Computed values

formula, space group, case, functional, result
WVO₄, Cmmm, (001) in-plane biaxial strain of +2%, DFT-LDA, longest V–X distance (X = first-shell neighbor) 1.937 Å; lattice strain perpendicular to the (001) planes -1.496 %
PbSe (lead monoselenide), -, sheet, DFT-LDA, average two-dimensional elastic modulus E2D 57.79 N/m